Calculated properties

formula, system, functional, remark, indium-115 quadrupolar coupling C_Q [MHz], asymmetry parameter of the nuclear quadrupole interaction
amorphous InGaZnO4 of low density (5.53 g/cm³), "In atom (bonded to 5 O; 3.07 Å from the defect) at an O vacancy holding one H (charge -1; as H on metal; the missing O was bonded to 3 In and 1 Ga; nearest metals Ga at 2.0 Å, In at 2.2 Å, In at 2.3 Å, In at 2.7 Å and In at 3.0 Å)", r²SCAN, "such values missed their lab check, which had only other elements; a learned potential made the glass; metals trap two of the electrons, and in HSE06 such forms are almost never as stable as charge +1", -294, 0.89